{"compound": "ionizing electron–AlCl₂(OCH₂CF₃) collision in the gas phase that yields the AlCl₂ cation, a neutral OCH₂CF₃ fragment and 2 free electrons", "method": "ωB97M-V//ωB97X-D3(BJ)", "remark": "not checked against measurements", "thermochemical threshold energy at 0 K [eV]": 12.82}
{"compound": "H-terminated Si₀.₅Ge₀.₅(100)-(2×1) (one H per dimer atom)", "system": "surface Si atom (bonded to H, Si and Ge, and to F of the adsorbate; level with the adsorbate-free surface's top heavy atom) beside reacted NF3 (split into F2N (on Ge) and F (on Si)), surface coverage 0.82 nm⁻²", "method": "HSE06 ΔSCF on r2SCAN+rVV10 geometries", "remark": "one random arrangement of the alloy; other products may be lower", "core-level Si 2p3/2 binding energy (from the vacuum level of the adsorbate-free surface, calibrated to one measured line) [eV]": 105.32, "core-level Si 2p3/2 binding-energy shift (relative to the substrate's own line) [eV]": 1.32}
{"compound": "Mg and Nb co-doped wurtzite GaN (16.7% and 8.33% of cation sites, respectively)", "system": "zero pressure, single Ga₃₆Mg₈Nb₄N₄₈ SQS realization, uniform (no nucleation or domain walls) switching through the layered hexagonal structure", "method": "r2SCAN+rVV10", "mean travel of the anions relative to the cations [Å]": 1.258, "effective charge of an anion over its travel [e]": -3.01}
{"compound": "interstitial F at the Σ7 (321)[-111] symmetric tilt grain boundary in CsCl-type NiAl", "system": "most stable site, one solute atom per 0.92 nm²", "method": "r2SCAN", "shortest F-Al distance from the solute [Å]": 1.84, "shortest F-Ni distance from the solute [Å]": 2.18, "Bader charge of the F solute [e]": -1.01, "Voronoi volume of the F solute [Å³]": 11.2}
{"compound": "orthorhombic RuAl₆", "space_group": "#63", "method": "rev-vdW-DF2", "remark": "has imaginary modes", "shortest Al-Al distance [Å]": 2.582, "shortest Al-Ru distance [Å]": 2.515}
{"compound": "α-cristobalite SiO₂(101) surface with 4.9 single silanol groups per nm²", "system": "O atom (in CF2O; bonded to C, and to Si of the surface) of reacted COF2 (turned into CHF2O2 (with OH from the slab, on Si)), surface coverage 0.61 nm⁻²", "method": "HSE06 ΔSCF on r2SCAN+rVV10 geometries", "remark": "its lab check passed, but had no case like this; other products may be lower", "core-level O 1s binding energy (from the vacuum level of the adsorbate-free surface, calibrated to one measured line) [eV]": 538.95, "core-level O 1s binding-energy shift (relative to the substrate's own line) [eV]": 0.99}
{"compound": "e + NClBr₂ → Br + NClBr+ + 2e (dissociative ionization, gas phase)", "method": "PBE0-D3(BJ)//ωB97X-D3(BJ)", "remark": "not checked against measurements", "thermochemical threshold energy at 0 K [eV]": 10.86}
{"compound": "B-Ta₂O₅", "system": "Zn-on-Ta substitution (ZnTa)", "method": "r2SCAN", "unpaired electrons (charge +2)": 1, "unpaired electrons (charge +1)": 0.0, "unpaired electrons (charge -3)": 0.0, "local moment on the Zn atom (charge +2, in its PAW sphere) [μB]": 0.01}
{"compound": "*CHCHCH → *CHCHC + *H on C54-TiSi₂(111) (Si-terminated)", "method": "rev-vdW-DF2", "remark": "not checked against measurements", "reaction energy (each species adsorbed separately) [eV]": 0.38}
{"compound": "amorphous In-Ga-Zn-O (In:Ga:Zn = 2:3:1)", "system": "O atom (bonded to 2 Ga and 1 Zn; to 3 Ga without the defect; 3.20 Å from the defect) at an O vacancy holding one H (charge -1; as H on metal; the missing O was bonded to 1 In, 2 Ga and 1 Zn; nearest metals Zn at 1.5 Å, Ga at 1.8 Å, Ga at 2.1 Å, Zn at 2.6 Å and In at 3.6 Å)", "method": "r2SCAN", "remark": "not checked against measurements; a learned potential made the glass; metals trap two of the electrons, and in HSE06 such forms are almost never as stable as charge +1; without the cell's charged background, about 0.2 eV higher per unit of positive charge; with the core hole its sign may differ", "initial-state O 1s binding-energy shift (relative to its element's mean in the defect-free film) [eV]": -0.62, "initial-state O 1s binding-energy shift (relative to the same atom without the defect) [eV]": -0.58}
{"compound": "glassy In₂O₃", "system": "O atom (bonded to 4 In; 2.82 Å from the defect) at interstitial H (charge -1; as a hydroxyl; nearest metals In at 2.6 Å, In at 2.7 Å, In at 2.8 Å, In at 2.9 Å and In at 2.9 Å)", "method": "LAK on r2SCAN geometries", "remark": "such values missed their lab check; a learned potential made the glass; it may ionize in a larger cell; metals trap two of the electrons, and in HSE06 such forms are almost never as stable as charge +1; includes a lasting rearrangement of the glass", "quadrupole coupling C_Q of ¹⁷O [MHz]": -1.50}
{"compound": "bilayer of a-HfO₂ on top of a-In₃GaZn₂O₈", "system": "O atom (bonded to 1 Ga at 1.84 Å and 2 In at 2.12 to 2.21 Å; 5.7 Å into the amorphous In3GaZn2O8 from the interface) in a stack", "method": "HSE06 ΔSCF", "remark": "atoms' shifts narrowly missed their lab check; one small model of the interface", "core-level O 1s binding-energy shift (relative to the mean line inside the amorphous In3GaZn2O8) [eV]": 0.09}
{"compound": "amorphous InGaZnO4 of low density (5.53 g/cm³)", "system": "O atom (bonded to 2 In and 1 Zn; 3.86 Å from the defect) at an O vacancy holding two H (charge 0; as two H on metals; the missing O was bonded to 4 In; nearest metals In at 2.1 Å, In at 2.3 Å, In at 2.3 Å, In at 2.5 Å and Zn at 3.5 Å)", "method": "r2SCAN", "remark": "not checked against measurements; a learned potential made the glass; the structure isn't a minimum in HSE06; with the core hole its sign may differ", "initial-state O 1s binding-energy shift (relative to its element's mean in the defect-free film) [eV]": 0.00, "initial-state O 1s binding-energy shift (relative to the same atom without the defect) [eV]": 0.19}
{"compound": "gaseous TiF4(AsH3)", "system": "name: (arsine)tetrafluorotitanium", "method": "ωB97M-V//ωB97X-D3(BJ)", "change in the cation's energy on relaxing from the neutral's geometry (the cation is in loosely held pieces) [eV]": -1.62, "change in the anion's energy on relaxing from the neutral's geometry [eV]": -1.04}
{"compound": "orthorhombic NiSi", "space_group": "#62", "system": "free-standing 1.26 nm diameter [001] nanowire, 58-atom Ni₂₉Si₂₉ repeat unit, axial transport at 300 K", "method": "r2SCAN", "remark": "not checked against measurements; partly reconstructed from the ideal cut", "ballistic conductance [G₀]": 5.01, "ballistic conductance per cross-sectional area [×10¹⁵ S/m²]": 0.314, "ratio to the bulk's ballistic conductance per area": 0.624, "ratio to the bulk's conductivity (at the same constant relaxation time)": 0.228}
{"compound": "amorphous Si3N4 with 4.3 NH2 and 4.3 NH per nm²", "system": "reaction [C2H2N3]* + Hf(NMe2)4 → NMe2* + [C2H2N3]Hf(NMe2)3 (Hf(NMe2)4 = tetrakis(dimethylamido)hafnium) at a full inhibitor layer of 1,2,4-triazole (bound by triazole + NH2* → C2H2N3* + NH3; 3.4 per nm²), 1.16 nm² cell, gas at 10 Pa", "method": "transition-state theory on ωB97M-V//r2SCAN+rVV10", "remark": "not checked against measurements; its edge-sharing tetrahedra may be unusually reactive; one patch of a glass that a learned potential made; the slab has a lower form; with estimated vibrations", "log10 of the rate constant of the reaction from the adsorbed state in s⁻¹ (250 °C)": -2.2}
{"compound": "isolated neutral Kr–Lu diatomic system", "system": "zero of energy at infinitely separated atoms, lowest electronic state obtained", "method": "scalar-relativistic PBE0", "remark": "not checked against measurements", "interaction energy (3.75 Å apart) [eV]": 0.022}
{"compound": "amorphous In-Ga-Zn-O (In:Ga:Zn = 2:1:2)", "system": "O atom (bonded to 3 In and 1 Zn at 1.89 to 2.29 Å), pristine, quenched model 1", "method": "HSE06 on r2SCAN geometries", "remark": "such values missed their lab check; a learned potential made the glass; the sign means little, as η is near 1", "quadrupole coupling C_Q of ¹⁷O [MHz]": -1.37}
{"compound": "dissociation of cyclo[C(CH₂CH₃)(SiCl₂)CHCHCHCH]* into cyclo[C(CH₂CH₃)(SiCl)CHCHCHCH]* and Cl* on the Ru/Si-terminated (110) slab of CsCl-type RuSi", "method": "r2SCAN+rVV10//rev-vdW-DF2", "remark": "not checked against measurements", "reaction energy (each species adsorbed separately) [eV]": 0.35}
{"compound": "reaction Ir(EtCp)(cod)* → Ir(cyclo[C(CHCH3)CHCHCHCH])(cod)* + H* on Ir(111) precovered with 0.6 (EtCp) per nm²", "system": "1.61 nm² cell, cod: 1,5-cyclooctadiene", "method": "harmonic transition-state theory on rev-vdW-DF2", "remark": "this method missed its lab check on clean surfaces' barriers; any barrier to entering the layer is left out; may be too fast, as any rise to the separated fragments isn't counted", "log10 of the reaction probability per collision from the gas (300 °C, if the layer doesn't block it)": -0.5}
{"compound": "gaseous BaF", "system": "name: barium monofluoride", "method": "binary-encounter-Bethe (BEB) theory on Hartree-Fock orbitals with an ωB97M-V threshold", "remark": "not checked against measurements; too low, as an outer core shell is left out", "peak total electron-impact ionization cross section [Å²]": 7.04, "electron energy at the peak of the ionization cross section [eV]": 30}
{"compound": "short-circuited W(111)/ZrO₂(111)/W(111) capacitor with the film in the ferroelectric Pca2_1 phase", "system": "film thickness 6 cation planes, BCC W electrodes strained to the film, sharp interfaces, single domain, cubic fluorite reference for P", "method": "TASK on r2SCAN+rVV10 geometries", "remark": "not checked against measurements; the electrode is strained by up to 7.2%", "out-of-plane electric field in the film (negative if it opposes the polarization) [MV/cm]": 1.1}
{"compound": "polar orthorhombic (Pca21) HfO2 with Gd on 12.5% of the cation sites and Ta on 12.5% of the cation sites", "system": "stress-free, one quasi-random Hf24Gd4Ta4O64 cell, uniform polarization reversal with oxygen crossing the cation planes, through Pbcm", "method": "r2SCAN+rVV10", "remark": "this method missed its lab check; real films switch at far lower fields", "intrinsic coercive field from the path's steepest slope (forward) [MV/cm]": 16.4, "intrinsic coercive field from the path's steepest slope (backward) [MV/cm]": 17.1}
{"compound": "monoclinic BaIr₂Si₂", "space_group": "#14", "system": "r²SCAN geometry, b < c < a setting", "method": "r2SCAN", "product ρλ of resistivity and mean free path (constant mean free path, from the conductivity's mean over directions) [×10⁻¹⁶ Ω m²]": 35.6}
{"compound": "one Ar atom on free-standing pristine hexagonal bilayer SiO2", "method": "RPBE-D3(0) on r2SCAN+rVV10 geometries", "remark": "r2SCAN+rVV10 missed its lab check on the few such cases measured; partly strain, at r2SCAN+rVV10's lattice constant", "energy relative to the free gas (at the transition state for passing through) [eV]": 1.44, "barrier to pass through the sheet from its physisorption well [eV]": 1.54, "barrier from its well within the opening to the highest point of its way through [eV]": 1.21}
{"compound": "clean Cu(111)", "system": "one impact of a neutral 75 eV Ar atom, normal incidence, aimed 0.1 Å from the topmost Cu atom, impact parameters 0.10 Å to top-layer Cu and 1.36 Å to Cu lying 2.1 Å below the top, slab temperature 0 K, depth measured from the topmost host atom (negative above it)", "method": "r2SCAN molecular dynamics", "remark": "the pseudopotentials make the closest collision's repulsion too high; one trajectory, not a mean", "distance from the projectile to its nearest atom (at 24.4 fs) [Å]": 2.16, "distance from the projectile to its nearest atom (at 35.3 fs) [Å]": 2.67, "distance from the projectile to its nearest atom (at 46.5 fs) [Å]": 2.96, "distance from the projectile to its nearest atom (at 58.3 fs) [Å]": 3.38, "distance from the projectile to its nearest atom (at 69 fs) [Å]": 3.84, "distance from the projectile to its nearest atom (at 80 fs) [Å]": 4.35}
{"compound": "Ge(110) with H termination away from the reaction site", "system": "reaction Cl* + H* → HCl(g) (recombinative desorption) at two bonded surface atoms (Ge-Cl and Ge-H), periodic surface cell, 1.36 nm²", "method": "transition-state theory on RPBE//r2SCAN+rVV10", "remark": "r2SCAN+rVV10 missed its lab check on barriers; the products lie above the transition state", "log10 of the rate constant of crossing the barrier in s⁻¹ (300 °C)": -1.5, "log10 of the rate constant of crossing the barrier in s⁻¹ (400 °C)": 0.7, "log10 of the rate constant of crossing the barrier in s⁻¹ (500 °C)": 2.4}
{"compound": "an isolated pair of neutral Zn and Cd atoms", "system": "lowest electronic state found, relative to the separate atoms", "method": "scalar-relativistic Hartree-Fock", "remark": "not checked against measurements", "interaction energy (0.35 Å apart) [eV]": 6013.3, "interaction energy (0.4 Å apart) [eV]": 4196.1, "interaction energy (0.45 Å apart) [eV]": 3031.7, "interaction energy (0.5 Å apart) [eV]": 2165.3, "interaction energy (0.6 Å apart) [eV]": 1146.5, "interaction energy (0.7 Å apart) [eV]": 662.0}
{"compound": "gaseous W(CO)4", "system": "name: tetracarbonyltungsten", "method": "binary-encounter-Bethe (BEB) theory on Hartree-Fock orbitals with an ωB97M-V threshold", "remark": "not checked against measurements; Hartree-Fock's electronic state may differ from DFT's", "electron-impact ionization rate coefficient (Maxwellian electrons, kT = 2 eV) [m³/s]": 9.9e-16, "electron-impact ionization rate coefficient (Maxwellian electrons, kT = 3 eV) [m³/s]": 5.4e-15, "electron-impact ionization rate coefficient (Maxwellian electrons, kT = 5 eV) [m³/s]": 2.6e-14, "electron-impact ionization rate coefficient (Maxwellian electrons, kT = 10 eV) [m³/s]": 1.1e-13}
{"compound": "CH₃CHC* on γ-TiAl(110) with Al termination", "method": "rev-vdW-DF2", "shortest bond from adsorbate C to surface Ti [Å]": 2.03, "shortest bond from adsorbate C to surface Al [Å]": 2.10, "longest C-C bond length within the adsorbate [Å]": 1.52, "longest C-H bond length within the adsorbate [Å]": 1.11}
{"compound": "gas-phase reaction IrCp(CO)2 → Ir(CO)2 + Cp", "method": "RPBE//PBE0-D3(BJ)", "remark": "not checked against measurements; spin-orbit coupling is treated only roughly", "reaction enthalpy at 298 K [kJ/mol]": 326.1}
{"compound": "gaseous Mo(N2)", "system": "name: (dinitrogen)molybdenum", "method": "ωB97X-D3(BJ)", "zero-point energy [eV]": 0.159}